formula, system, method, remark, result
cyclo[CH₂CH₂CH₂CH₂CH₂]* → cyclo[CH₂CH₂CH₂CH₂CH]* + H* on Mo(111), -, rev-vdW-DF2, not checked against measurements, reaction energy (each species adsorbed separately) -0.37 eV
amorphous HfO2 with 6.7 OH per nm², "reaction O-H* + Ru(EtCp)2 → O-Ru(EtCp)* + EtCpH (Ru(EtCp)2 = bis(ethylcyclopentadienyl)ruthenium) at a full inhibitor layer of ethanol (bound by EtOH + OH* → C2H5O* + H2O; 5.9 per nm²), less one molecule per cell,, 1.19 nm² cell", ωB97M-V//r²SCAN+rVV10, not checked against measurements; one patch of a glass that a learned potential made, reaction energy (from the separated reactants to the adsorbed products) 1.81 eV; reaction energy (from the separated reactants to the separated products) 2.67 eV